r2SCAN+U predicts that CrY2SbO7 [Imma, #74] (absolute temperature 600 K) has a median free path ℓ of the phonons that carry heat of 10 nm, a thermal-conductivity-weighted median phonon group velocity of 3.8 km s⁻¹ and a median relaxation time τ of the heat carriers of 2.2 ps.

HSE06+SOC gives CdBeGe2P4 [I-4, #82] a conductivity-to-relaxation-time ratio (undoped, a direction, 900 K) of 0.00023 ×10¹⁸ per Ω m s and a σ_c/τ (undoped, 900 K) of 0.00019 ×10¹⁸ per Ω m s.